PBEsol with a finer k-mesh on r2SCAN+rVV10 geometries predicts that a shorted capacitor of wurtzite Al0.67Sc0.33N (0001) between Mo(110) electrodes (8 cation planes thick, ordered alloy with zigzag chains of the rarer cation, bcc Mo strained to fit the film, abrupt single-domain model, with 1/3 H added for each outermost cation at its top interface, polarized toward the top interface) (remark: not checked against measurements; includes any change in the interface's reconstruction) has an energy change from the stoichiometric interface (relative to H2 at 0 K, uncorrected) of -0.65 eV per H added.

LDA on r2SCAN+rVV10 geometries gives a short-circuited TiN(111)/Al0.67Sc0.33N(0001)/TiN(111) capacitor with a wurtzite film and Ti-terminated electrodes (8 cation planes thick, ordered alloy with zigzag chains of the rarer cation, rock-salt TiN strained to fit the film, abrupt single-domain model, with 1/3 H added for each outermost cation at its top interface, polarized away from the top interface) (remark: not checked against measurements; the electrode is strained by up to 5.6%; includes any change in the interface's reconstruction) an energy change from the stoichiometric interface (relative to H2 at 0 K, uncorrected) of -0.46 eV per H added.